DFT results

In₃Ga₂AlAs₆ (Pmm2)
functional: r2SCAN
mass per unit volume: 5.208 g cm⁻³
mean nearest-neighbour (NN) spacing: 2.526 Å
lattice constant a: 4.158 Å
lattice parameter b: 4.158 Å
unit cell dimension c: 17.71 Å
mean As-site bond distance (CN = 4): 2.551 Å

MgGa₂SnAs₄ (I4̄2m)
functional: PET-MAD-S 1.6 (machine-learned potential)
volume: 25.2 A^3/atom

Mo₃B₄ (Immm)
functional: r2SCAN
remark: without LO-TO splitting
ω_max(Γ): 773 cm-1

chalcopyrite MgSiAs₂
functional: PBEsol on HSE06 bands with spin–orbit coupling
directionally averaged electron mobility at 300 K: 494.4 cm²/(V s)
μe,ab (300 K): 535.5 cm²/(V s)
electron mobility along the c axis at 300 K: 412.2 cm²/(V s)
μp at 300 K (isotropic average): 433.3 cm²/(V s)
hole mobility in the ab plane at 300 K: 331.2 cm²/(V s)
hole mobility along the c axis at 300 K: 637.6 cm²/(V s)

CsRbHgGeSe₄ (I222)
functional: PBEsol
incompressibility: 21 GPa

HgCd₃Se₂Te₂ (Cmm2)
functional: r2SCAN
formation energy: -0.53 eV atom⁻¹

NbNi₂Al (P4/mmm), lattice parameters set to NbPd₂Al values
functional: r2SCAN
mean nearest-neighbour (NN) spacing: 2.670 Å
mean Ni-site bond distance (CN = 13): 2.819 Å

Cd2SnO4 (Pbam), +1.5% uniaxial strain along [001]
functional: HSE06
theoretical E_gap: 2.03 eV

CuAl₂Se₃I (Cm)
functional: LDA
remark: doubtful: the result may owe much to the strain of another method's geometry
theoretical E_gap: 1.00 eV

VGaF₆ (R3̄), (0001) biaxial strain, ε∥ = +2.25%, ε⊥ = 0
functional: PBEsol
remark: without LO-TO splitting
ω_max(Γ): 629 cm-1

Zn₂SSe (P4̄m2)
functional: LDA
volume: 20.2 A^3/atom

Mg3Cd2ZnTe6 (P3m1)
functional: optB86b-vdW
electron effective mass: 0.12 mₑ

HgCd₃STe₃ (P3m1)
functional: r2SCAN+rVV10
formation energy: -0.46 eV atom⁻¹

TaMo₃Au₂ (Amm2)
functional: PBEsol
electronic density of states near the Fermi level (within about 0.2 eV): 0.719 states/eV per atom

InGa₅BAs₇ (R3m), +3% [0001] uniaxial strain
functional: PET-OMAD-S+D3(BJ) (machine-learned potential)
remark: without LO-TO splitting
ω_max(Γ): 608 cm-1

Na2CoSnI6 (R3)
functional: MACE-MPA-0 (machine-learned potential)
formation energy: -0.75 eV atom⁻¹

PoTeSe₄ (P2/m), strained +3.6% in shear between [100] and [010]
functional: B3PW91
remark: doubtful: the k-points may have missed a band edge, or a crossing of bands
theoretical E_gap: 0.97 eV

CaTiO₃ (Imma), lattice parameters set to CaSnO₃ values
functional: GW (G0W0@r2SCAN)
theoretical E_gap: 3.42 eV
observed: unstrained CaTiO3 (Pnma): band gap 3.5 eV (powder)

TiPtSi (F4̄3m), 6 GPa
functional: PBEsol+DMFT
max. long-lived d moment (PM state): 0.000 Bohr magnetons
largest instantaneous d-shell moment m_inst: 1.575 Bohr magnetons

HfTiNi₂W₂ (Imm2)
functional: r2SCAN
volume: 15.3 A^3/atom

In₄N₂PSb (P3m1)
functional: r2SCAN
lowest zone-center optical phonon frequency (negative if imaginary): 26.86 cm-1

ZrAg5Sb (P4/mmm)
functional: PBEsol
room-temperature resistivity: 36.5 μΩ cm

HfNbSi₂CGe₃ (Cm)
functional: PBEsol
volume: 16.5 A^3/atom

half-Heusler HfIrAs
functional: MACE-MPA-0 (machine-learned potential)
volume: 19.2 A^3/atom